Q: What does r2SCAN with HSE06 band edges give for a substitutional Si impurity at the Ga site (Si$_\text{Ga}$) in As$_4$CdGa$_4$Se in R3m (site 3a at 0 0 0.4)?
A: The (1+/0) level relative to the valence band maximum is 1.11 eV and the donor ionization energy (1+/0) is 0.00 eV.

Q: What does r2SCAN+rVV10 give for a neutral vacant Ba site (Va$_\text{Ba}$) in Ba$_2$BiInS$_5$ in Cmc2$_1$ (site 4a at 0 0.11 0, Ba-rich)?
A: The defect formation energy is 7.3 eV.

Task: estimate the r2SCAN meta-GGA result for a small electron polaron in NiSnZr half-Heusler (remark: no self-trapped carrier was found).
Answer: polaron stabilization energy 0.00 eV

Task: estimate the r2SCAN with HSE06 band edges result for a substitutional N impurity at the O site (N$_\text{O}$) in LiO$_2$Sc in I4$_1$/amd (in the growth that favours it most).
Answer: formation energy for E$_F$ in the middle of the band gap 1.47 eV

Q: What does r2SCAN+U+rVV10 give for Cl$_2$CoO$_3$Sb$_2$ in P-1?
A: The E$_{exf}$ is 17.1 meV/Å^2, the exfoliation energy is 44 meV per atom, the monolayer ionization potential is 6.61 eV and the E$_{vac}$ − E$_{CBM}$ (monolayer) is 3.34 eV.

Task: estimate the HSE06 hybrid DFT result for the (01-11) surface of Ba3Ta2VO9 in P-3m1 (ending in Ba3O3 over Ta2VO6, from the bulk band edges) (remark: The ionisation energy lies outside the usual range, so it may be wrong).
Answer: conduction band minimum below the vacuum level -0.3 eV

Q: What does r2SCAN with HSE06 band edges give for a vacant Al site (Va$_\text{Al}$) in AlIrMgTi in F-43m (in the growth that favours it most)?
A: The formation energy for E$_F$ in the middle of the band gap is 0.42 eV.

Task: estimate the r2SCAN+rVV10 with HSE06 band edges result for a Zr self-interstitial (Zr$_\text{i}$) in S$_3$SeZr$_2$ in C2/m (remark: further charges may be stable).
Answer: (1+/0) level relative to the valence band maximum 1.33 eV and donor ionization energy (1+/0) 0.01 eV

Task: estimate the r2SCAN meta-GGA result for Cu$_3$LaPt$_2$ (010) in Cmmm (Cu-terminated, with 2 Pt beneath).
Answer: work function Φ 4.7 eV

Task: estimate the r2SCAN+rVV10 with HSE06 band edges result for Se vacancy in CdSc2Se4 in Fd-3m (in the growth that favours it most) (remark: further charges may be stable).
Answer: formation energy for E$_F$ in the middle of the band gap 1.10 eV

Q: What does r2SCAN with HSE06 band edges give for K2(OH)Br in P21/m (remark: only lower bounds)?
A: The p-type pinning level above the valence band edge is 1.57 eV and the depth of the n-type pinning level below E$_C$ is -0.25 eV.

Q: What does r2SCAN with HSE06 band edges give for interstitial H (H$_\text{i}$) in Al$_5$Bi$_3$O$_{12}$ in Ia-3d (in the growth that favours it most)?
A: The formation energy for E$_F$ in the middle of the band gap is 1.09 eV.

Task: estimate the r2SCAN+U result for MnO$_6$Sr$_2$W (001) in P2$_1$/c (terminated by 2 O, with MnW beneath, from the bulk band edges).
Answer: ionization potential 5.2 eV

Q: What does r2SCAN meta-GGA give for the (111) surface of Ti3W in Fm-3m (ending in half a plane of Ti over Ti and W)?
A: The E$_{surf}$ is 2.2 J/m².

Task: estimate the r2SCAN with HSE06 band edges result for Zn vacancy in Zn2SnO4 in Cmmm (remark: further charges may be stable).
Answer: unpaired-spin count for q = +2 2, unpaired-spin count for q = -1 1 and unpaired-spin count for q = -2 0.00

Task: estimate the r2SCAN+U result for InNi$_2$O$_6$Sb (11-20) in R3 (O-terminated, with O, O and Ni$_2$InSb beneath, from the bulk band edges).
Answer: conduction band minimum below the vacuum level 5.4 eV